DFT results

Q: What does rev-vdW-DF2 give for Ti(N(CH3)2)2Cl adsorbed on Si/Ti-terminated Ti5Si3(0001) (remark: the program warned about an electronic state)?
A: The r(Ti–Cl) within the adsorbate is 2.45 Å.